Simulation summary

amorphous In-Ga-Zn oxide (In:Ga:Zn = 1:2:1), Zn atom (bonded to 5 O at 1.96 to 2.33 Å), defect-free, quenched sample 6; r2SCAN with semicore states (remark: such values missed their lab check; a learned potential made the glass); ⁶⁷Zn quadrupole coupling constant (C_Q): 9.1 MHz
a-GaZnO (Ga:Zn = 2:1), Zn atom (with a share of the trapped electrons; neighbours O at 1.91 and 1.96 Å; nearest metal Ga at 2.32 Å; 1.83 Å from the defect) at an O vacancy holding one H (charge -1; as H on metal; the missing O was bonded to 2 Ga and 1 Zn; nearest metals Ga at 1.4 Å, Zn at 1.8 Å, Ga at 2.2 Å, Ga at 3.1 Å and Ga at 3.2 Å); DFT-r2SCAN (remark: such values missed their lab check; a learned potential made the glass; metals trap two of the electrons); ⁶⁷Zn quadrupole coupling constant (C_Q): 44.6 MHz; ηQ: 0.52
a-GaZnO (Ga:Zn = 1:5), Zn atom (bonded to 5 O at 1.99 to 2.14 Å), defect-free, quenched sample 5; r2SCAN with semicore states (remark: such values missed their lab check; a learned potential made the glass); ⁶⁷Zn quadrupole coupling constant (C_Q): 20.4 MHz
a-InZnO (In:Zn = 1:3), Zn atom (bonded to 4 O; 3.29 Å from the defect) at two interstitial H from a split H2 (charge 0; as one H on metal and a hydroxyl; the metals nearest to either H are Zn at 1.6 Å, Zn at 1.7 Å, Zn at 2.5 Å, Zn at 2.5 Å and In at 2.7 Å); HSE06 on r2SCAN geometries (remark: such values missed their lab check; a learned potential made the glass; includes a lasting rearrangement of the glass); ⁶⁷Zn quadrupole coupling constant (C_Q): 21.4 MHz
amorphous Ga-Zn oxide (Ga:Zn = 1:1), Zn atom (bonded to 4 O at 1.93 to 2.11 Å), defect-free, quenched sample 7; r2SCAN with semicore states (remark: such values missed their lab check; a learned potential made the glass); ⁶⁷Zn quadrupole coupling constant (C_Q): 39.6 MHz
a-InZnO (In:Zn = 1:2), Zn atom (bonded to 4 O; 2.83 Å from the defect) at an O vacancy (charge 0; the missing O was bonded to 1 In and 3 Zn; nearest metals Zn at 1.6 Å, In at 1.6 Å, Zn at 2.2 Å, Zn at 2.8 Å and In at 3.3 Å); LAK on r2SCAN geometries (remark: such values missed their lab check; a learned potential made the glass; it may ionize in a larger cell); ⁶⁷Zn quadrupole coupling constant (C_Q): 26.3 MHz
a-GaZnO (Ga:Zn = 1:2), Zn atom (bonded to 4 O; 2.66 Å from the defect) at an O vacancy (charge +2; the missing O was bonded to 3 Zn; nearest metals Zn at 2.1 Å, Zn at 2.7 Å, Zn at 2.7 Å, Ga at 3.2 Å and Zn at 3.3 Å); HSE06 on r2SCAN geometries (remark: such values missed their lab check; a learned potential made the glass; includes a lasting rearrangement of the glass); ⁶⁷Zn quadrupole coupling constant (C_Q): -25.0 MHz
amorphous In-Zn oxide (In:Zn = 1:5), Zn atom (neighbours O at 1.87, 1.94, 1.95 and 2.41 Å; nearest metal Zn at 2.58 Å; 2.34 Å from the defect) at an O vacancy (charge +2; the missing O was bonded to 1 In and 3 Zn; nearest metals Zn at 2.2 Å, In at 2.3 Å, Zn at 2.3 Å, Zn at 2.5 Å and Zn at 3.3 Å); LAK on r2SCAN geometries (remark: such values missed their lab check; a learned potential made the glass); ⁶⁷Zn quadrupole coupling constant (C_Q): 42.8 MHz; ηQ: 0.65
amorphous In-Ga-Zn oxide (In:Ga:Zn = 5:1:6), Zn atom (bonded to 4 O; 3.05 Å from the defect) at an O vacancy holding one H (charge +1; as H on metal; the missing O was bonded to 2 In and 2 Zn; nearest metals Zn at 1.7 Å, In at 2.0 Å, In at 2.6 Å, Zn at 2.8 Å and Zn at 3.0 Å); LAK on r2SCAN geometries (remark: such values missed their lab check; a learned potential made the glass); ⁶⁷Zn quadrupole coupling constant (C_Q): 13.7 MHz
a-In–Ga–Zn–O with cation ratio In:Ga:Zn = 1:1:4, Zn atom (bonded to 4 O; 3.38 Å from the defect) at an O vacancy with one H 2.1 Å away (charge -1; as H on metal; the missing O was bonded to 1 Ga and 2 Zn; the metals nearest to the vacant site are Ga at 1.5 Å, Zn at 1.6 Å, Zn at 1.9 Å, Ga at 3.3 Å and Zn at 3.4 Å); HSE06 on r2SCAN geometries (remark: such values missed their lab check; a learned potential made the glass; it may ionize in a larger cell; metals trap two of the electrons, and in HSE06 such forms are almost never as stable as charge +1); ⁶⁷Zn quadrupole coupling constant (C_Q): -20.5 MHz
a-GaZnO (Ga:Zn = 5:1), Zn atom (bonded to 4 O; 3.66 Å from the defect) at an O vacancy holding one H (charge -1; as H on metal; the missing O was bonded to 3 Ga and 1 Zn; nearest metals Ga at 1.6 Å, Ga at 1.7 Å, Ga at 2.3 Å, Zn at 2.6 Å and Ga at 3.4 Å); DFT-r2SCAN (remark: such values missed their lab check; a learned potential made the glass; metals trap two of the electrons); ⁶⁷Zn quadrupole coupling constant (C_Q): -17.3 MHz; ηQ: 0.68
a-In–Ga–Zn–O with cation ratio In:Ga:Zn = 1:3:6, Zn atom (bonded to 4 O; 2.50 Å from the defect) at interstitial H (charge +1; as a hydroxyl; nearest metals Zn at 2.3 Å, Zn at 2.4 Å, Zn at 2.5 Å, Zn at 2.6 Å and In at 2.8 Å); LAK on r2SCAN geometries (remark: such values missed their lab check; a learned potential made the glass; includes a lasting rearrangement of the glass); ⁶⁷Zn quadrupole coupling constant (C_Q): -21.6 MHz